Simulation summary

Compound, Symmetry, System, Functional, Remark, Result
BeReN2, "P6_3/mmc, hexagonal", -, MACE-MPA-0 (machine-learned potential), -, wavenumber of the lowest-lying optical phonon at the Brillouin zone centre (negative if imaginary) -242.1 cm^-1
SnHfO4, P-421m, +3% uniaxial strain along [110], r2SCAN, -, lattice parameter along the a axis 4.871 Å; lattice parameter c 6.359 Å; ρ_calc 7.954 g cm⁻³; nearest-neighbor distance averaged over all atoms 2.077 Å; shortest O–neighbor distance in the first coordination shell 2.066 Å; largest O–ligand distance in the first coordination shell 2.126 Å
Cu7GeO8, Cm, -, rev-vdW-DF2, -, average volume per atom 11.1 Å^3/atom
TiTa3NbC5, "Imm2, orthorhombic", "uniaxial ε_[001] = +1.5%, ε⊥ = 0", WC, -, D(E) averaged from about 0.2 eV below to about 0.2 eV above EF 0.317 states/eV per atom
InAl2Bi3, "P3m1, trigonal", -, PBEsol, -, bulk elastic modulus 40 GPa
ordered BaZr0.5Ti0.5O3, "P4mm, tetragonal", +1% [100] uniaxial strain, rigid-ion Morse (force field), doubtful, energy relative to the unstrained structure 1.107 meV per atom; uniaxial stress σ (positive in tension) 2.551 GPa
palladium(II) selenide (PdSe), "Fm-3m, cubic", -, r2SCAN, -, D(E) averaged from about 0.2 eV below to about 0.2 eV above EF 0.540 states/eV per atom; average vF 9.778 10⁵ m/s
AgAuSc2O4, "P-6m2, hexagonal", -, revPBE, -, calculated energy band gap 1.69 eV
AgS, "C2/c, monoclinic", -, PW91, -, calculated energy band gap 0.00 eV
SnC7, Cm, -, GFN1-xTB (tight binding), doubtful: it relaxed to a cell whose proportions differ from the given one's by over 8%, bulk elastic modulus 142 GPa
Ti2TaPd3Ge3, "Amm2, orthorhombic", -1.5% biaxial strain parallel to (100), PET-OMat-S (machine-learned potential), -, energy relative to the unstrained structure 2.221 meV per atom; average of the two in-plane principal stresses (tension taken as positive) -1.275 GPa
GaAlNP, P3m1, -, PBEsol, -, lattice parameter along the a axis 3.459 Å; lattice parameter c 5.800 Å; ρ_calc 3.914 g cm⁻³; nearest-neighbor distance averaged over all atoms 2.058 Å